Q: What does r2SCAN+rVV10 give for Tl3PbCl5 (P41, tetragonal)?
A: The mean Bader charge on thallium atoms is 0.74 e, the mean Bader charge on lead atoms is 1.33 e and the mean Bader charge on chlorine atoms is -0.71 e.